DFT results

We ran DFT (r2SCAN) on Sc_{Ta} (15-fold site) in Ti3Ta2Si3 [Ama2] (12.5% Sc-doped) and found that its electronic DOS in a window of about ±0.4 eV centered on the Fermi energy is 0.648 states/eV per atom.
When Sr2TiTaO6 [P4/mmm] is calculated with revPBE, the electronic DOS in a window of about ±0.4 eV centered on the Fermi energy is 0.208 states/eV per atom.
We ran GFN1-xTB (tight binding) on a neutral Ge vacancy in Si2CGe [P3m1] (under +2% of biaxial strain in the (0001) plane (on the ordered crystal's own axes), 36-atom cell) and found that its electronic DOS in a window of about ±0.4 eV centered on the Fermi energy is 0.244 states/eV per atom.
We ran DFT (r2SCAN) on S_{As} in ordered GaAs0.5Sb0.5 [P3m1] (11.1% S-doped) and found that its electronic DOS in a window of about ±0.4 eV centered on the Fermi energy is 0.148 states/eV per atom.
We ran LAK on neutral V_{Pd} (next to 5 Al and 7 Pd) in Pd5Al3 [Pbam] (32 atoms per supercell) and found that its electronic DOS in a window of about ±0.4 eV centered on the Fermi energy is 0.309 states/eV per atom.
We ran DFT-PBEsol on a two-dimensional crystal of TaMoSe4 (remark: doubtful) and found that its electronic DOS in a window of about ±0.4 eV centered on the Fermi energy is 0.509 states/eV per atom.
We ran DFT (LDA) on Ti3CoPt2GeSi2 [Amm2] (remark: doubtful: the average over energy may be far from the value at the Fermi level itself, and can even change the other way) and found that its electronic DOS in a window of about ±0.4 eV centered on the Fermi energy is 0.739 states/eV per atom.
We ran DFT-PBE on Cu_{Mn} (next to 2 N) in Mn6Ga2CN [P4/mmm] (8.33% Cu-doped) and found that its electronic DOS in a window of about ±0.4 eV centered on the Fermi energy is 0.743 states/eV per atom, its spin polarisation near the Fermi level is -26.49 %, its M_tot per cell is 14.36 μB and its maximum spin magnetic moment on a single atom is 1.844 μB.
We ran rVV10 on neutral Te_{Sn} in SnWS2TeSe [P3m1] (24 atoms per supercell) and found that its electronic DOS in a window of about ±0.4 eV centered on the Fermi energy is 0.197 states/eV per atom.
We ran LDA (VWN) on HfTa2Mo2WC6 [Pm] and found that its electronic DOS in a window of about ±0.4 eV centered on the Fermi energy is 0.393 states/eV per atom.
When Mn3IrN [Pm-3m] is calculated with DFT-PBEsol (remark: doubtful), the electronic DOS in a window of about ±0.4 eV centered on the Fermi energy is 1.263 states/eV per atom.
We ran DFT-PBEsol on TaTi3Si3Ge [Pmm2] and found that its electronic DOS in a window of about ±0.4 eV centered on the Fermi energy is 0.592 states/eV per atom.
We ran PBE+D3(BJ) on P_{S} in ordered NbS0.5Se1.5 [P3m1] (1-in-4 replacement) and found that its electronic DOS in a window of about ±0.4 eV centered on the Fermi energy is 0.628 states/eV per atom.
We ran DFT (r2SCAN) on Mg5Au [R32] and found that its electronic DOS in a window of about ±0.4 eV centered on the Fermi energy is 0.315 states/eV per atom.
We ran DFT (r2SCAN) on neutral Ni_{In} (6-fold site) in shandite-type Ni3In2S2 (28 atoms per supercell) and found that its electronic DOS in a window of about ±0.4 eV centered on the Fermi energy is 0.487 states/eV per atom, its spin polarisation near the Fermi level is -9.43 %, its M_tot per cell is 0.886 μB and its maximum spin magnetic moment on a single atom is 1.271 μB.
When TiNbRu2 [Fm-3m] is calculated with DFT (LDA), the electronic DOS in a window of about ±0.4 eV centered on the Fermi energy is 0.871 states/eV per atom.